Calculated properties

r2SCAN gives an O atom (bonded to 3 Ga; 3.14 Å from the defect) at an O vacancy holding one H (charge -1; as H on metal; the missing O was bonded to 3 Ga; nearest metals Ga at 1.5 Å, Ga at 1.8 Å, Ga at 2.2 Å, Ga at 3.3 Å and Ga at 3.4 Å) in Ga2O3 with an amorphous structure (remark: not checked against measurements; a learned potential made the glass; metals trap two of the electrons; without the cell's charged background, about 0.2 eV higher per unit of positive charge; with the core hole its sign may differ) an initial-state O 1s core-level binding energy shift relative to the O average in the defect-free film of -0.27 eV and an initial-state O 1s core-level binding energy shift relative to the same atom in the defect-free structure of -0.12 eV.
r2SCAN predicts that an O atom (bonded to 1 In, 1 Ga and 1 Zn; 2.95 Å from the defect) at an O vacancy with one H 3.6 Å away (charge -1; as H on metal; the missing O was bonded to 4 Zn; the metals nearest to the vacant site are Zn at 1.6 Å, In at 1.6 Å, Zn at 1.9 Å, Zn at 3.3 Å and Zn at 3.5 Å) in amorphous multicomponent oxide with In, Ga and Zn cations in a mole ratio of 1:3:6 (remark: not checked against measurements; a learned potential made the glass; metals trap two of the electrons, and in HSE06 such forms are almost never as stable as charge +1; without the cell's charged background, about 0.2 eV higher per unit of positive charge; with the core hole its sign may differ) has an initial-state O 1s core-level binding energy shift relative to the O average in the defect-free film of 0.10 eV and an initial-state O 1s core-level binding energy shift relative to the same atom in the defect-free structure of 0.05 eV.
r2SCAN gives an O atom (neighbours Ga at 1.81 Å (which has 3 O), Zn at 1.95 Å (4 O), In at 2.14 Å (5 O); 1.96 Å from the defect) at an O vacancy holding one H (charge +1; as H on metal; the missing O was bonded to 1 In, 2 Ga and 1 Zn; nearest metals Ga at 1.8 Å, Zn at 2.2 Å, In at 2.4 Å, Ga at 3.1 Å and Zn at 3.5 Å) in amorphous In-Ga-Zn oxide (In:Ga:Zn = 2:3:1) (remark: not checked against measurements; a learned potential made the glass; includes a lasting rearrangement of the glass; without the cell's charged background, about 0.2 eV higher per unit of positive charge; with the core hole its sign may differ) an initial-state O 1s core-level binding energy shift relative to the O average in the defect-free film of -0.19 eV and an initial-state O 1s core-level binding energy shift relative to the same atom in the defect-free structure of 0.38 eV.
r2SCAN gives an O atom (bonded to 3 Ga; 2.75 Å from the defect) at interstitial H (charge -1; as H on metal; nearest metals Ga at 1.5 Å, Zn at 2.8 Å, Zn at 2.9 Å, Ga at 3.1 Å and Ga at 3.2 Å) in amorphous Ga-Zn mixed oxide with a molar Ga-to-Zn ratio of 1:1 (remark: not checked against measurements; a learned potential made the glass; usually not the lowest form at this charge; without the cell's charged background, about 0.2 eV higher per unit of positive charge; with the core hole its sign may differ) an initial-state O 1s core-level binding energy shift relative to the O average in the defect-free film of 0.32 eV and an initial-state O 1s core-level binding energy shift relative to the same atom in the defect-free structure of -0.18 eV.
r2SCAN predicts that an O atom (bonded to 3 In; to 4 In without the defect; 1.77 Å from the defect) at an O vacancy (charge +2; the missing O was bonded to 2 In and 1 Ga; nearest metals Ga at 2.1 Å, In at 2.4 Å, In at 2.4 Å, Zn at 2.9 Å and In at 3.5 Å) in amorphous In-Ga-Zn oxide (In:Ga:Zn = 10:1:1) (remark: not checked against measurements; a learned potential made the glass; without the cell's charged background, about 0.2 eV higher per unit of positive charge; with the core hole its sign may differ) has an initial-state O 1s core-level binding energy shift relative to the O average in the defect-free film of -0.24 eV and an initial-state O 1s core-level binding energy shift relative to the same atom in the defect-free structure of 0.28 eV.
r2SCAN predicts that an O atom (bonded to 1 In and 2 Zn; 3.90 Å from the defect) at an O vacancy (charge +2; the missing O was bonded to 3 In and 1 Zn; nearest metals In at 2.3 Å, Zn at 2.4 Å, In at 2.7 Å, In at 2.8 Å and In at 3.0 Å) in amorphous In-Zn mixed oxide with a molar In-to-Zn ratio of 2:1 (remark: not checked against measurements; a learned potential made the glass; includes a lasting rearrangement of the glass; without the cell's charged background, about 0.2 eV higher per unit of positive charge; with the core hole its sign may differ) has an initial-state O 1s core-level binding energy shift relative to the O average in the defect-free film of 0.29 eV and an initial-state O 1s core-level binding energy shift relative to the same atom in the defect-free structure of 0.45 eV.
r2SCAN predicts that an O atom (bonded to 4 In; 3.26 Å from the defect) at an O vacancy (charge +2; the missing O was bonded to 3 In; nearest metals In at 2.1 Å, In at 2.2 Å, In at 2.5 Å, In at 3.4 Å and In at 3.8 Å) in amorphous In2O3 (remark: not checked against measurements; a learned potential made the glass; without the cell's charged background, about 0.2 eV higher per unit of positive charge; with the core hole its sign may differ) has an initial-state O 1s core-level binding energy shift relative to the O average in the defect-free film of -0.34 eV and an initial-state O 1s core-level binding energy shift relative to the same atom in the defect-free structure of 0.10 eV.
r2SCAN predicts that an O atom (bonded to 3 In; 2.72 Å from the defect) at interstitial H (charge +1; as a hydroxyl; nearest metals In at 2.4 Å, In at 2.6 Å, In at 2.7 Å, Ga at 2.8 Å and Ga at 2.8 Å) in amorphous multicomponent oxide with In, Ga and Zn cations in a mole ratio of 4:1:1 (remark: not checked against measurements; a learned potential made the glass; includes a lasting rearrangement of the glass; without the cell's charged background, about 0.2 eV higher per unit of positive charge; with the core hole its sign may differ) has an initial-state O 1s core-level binding energy shift relative to the O average in the defect-free film of -0.32 eV and an initial-state O 1s core-level binding energy shift relative to the same atom in the defect-free structure of 0.09 eV.
r2SCAN predicts that an O atom (bonded to 2 In and 2 Ga; 2.80 Å from the defect) at an O vacancy holding one H (charge +1; as H on metal; the missing O was bonded to 2 Ga; nearest metals Ga at 1.8 Å, Ga at 2.0 Å, Ga at 2.7 Å, In at 3.3 Å and In at 3.6 Å) in amorphous In-Ga mixed oxide with a molar In-to-Ga ratio of 1:2 (remark: not checked against measurements; a learned potential made the glass; without the cell's charged background, about 0.2 eV higher per unit of positive charge; with the core hole its sign may differ) has an initial-state O 1s core-level binding energy shift relative to the O average in the defect-free film of 0.91 eV and an initial-state O 1s core-level binding energy shift relative to the same atom in the defect-free structure of 0.27 eV.
r2SCAN predicts that an O atom (bonded to 2 In and 1 Ga; 2.79 Å from the defect) at interstitial H (charge -1; as a hydroxyl; nearest metals Ga at 2.3 Å, In at 2.6 Å, In at 2.8 Å, In at 2.8 Å and Ga at 3.0 Å) in amorphous multicomponent oxide with In, Ga and Zn cations in a mole ratio of 3:1:2 (remark: not checked against measurements; a learned potential made the glass; it may ionize in a larger cell; metals trap two of the electrons, and in HSE06 such forms are almost never as stable as charge +1; without the cell's charged background, about 0.2 eV higher per unit of positive charge; with the core hole its sign may differ) has an initial-state O 1s core-level binding energy shift relative to the O average in the defect-free film of -0.35 eV and an initial-state O 1s core-level binding energy shift relative to the same atom in the defect-free structure of -0.31 eV.
r2SCAN predicts that an O atom (bonded to 4 Ga; 3.33 Å from the defect) at an O vacancy holding one H (charge -1; as H on metal; the missing O was bonded to 3 Ga; nearest metals Ga at 1.6 Å, Ga at 1.7 Å, Ga at 2.2 Å, Ga at 3.2 Å and Ga at 3.3 Å) in amorphous Ga-Zn mixed oxide with a molar Ga-to-Zn ratio of 5:1 (remark: not checked against measurements; a learned potential made the glass; metals trap two of the electrons; without the cell's charged background, about 0.2 eV higher per unit of positive charge; with the core hole its sign may differ) has an initial-state O 1s core-level binding energy shift relative to the O average in the defect-free film of -0.08 eV and an initial-state O 1s core-level binding energy shift relative to the same atom in the defect-free structure of 0.06 eV.
r2SCAN gives an O atom (bonded to 3 In and 1 Ga; 2.74 Å from the defect) at interstitial H (charge -1; as H on metal; nearest metals In at 1.7 Å, In at 2.1 Å, In at 2.9 Å, Ga at 3.0 Å and In at 3.6 Å) in amorphous In-Ga oxide (In:Ga = 3:1) (remark: not checked against measurements; a learned potential made the glass; usually not the lowest form at this charge; includes a lasting rearrangement of the glass; without the cell's charged background, about 0.2 eV higher per unit of positive charge; with the core hole its sign may differ) an initial-state O 1s core-level binding energy shift relative to the O average in the defect-free film of 0.09 eV and an initial-state O 1s core-level binding energy shift relative to the same atom in the defect-free structure of -0.30 eV.